First-principles data

With LAK on r2SCAN geometries, we obtain for a Zn atom (bonded to 3 O; to 4 O without the defect; 2.43 Å from the defect) at an O vacancy (charge 0; the missing O was bonded to 1 In and 3 Zn; nearest metals In at 1.6 Å, Zn at 1.8 Å, Zn at 2.3 Å, Zn at 2.4 Å and Ga at 3.6 Å) in amorphous In-Ga-Zn-O (In:Ga:Zn = 1:1:2) (remark: such values missed their lab check; a learned potential made the glass) a ⁶⁷Zn NMR quadrupolar coupling parameter C_Q of 47.2 MHz.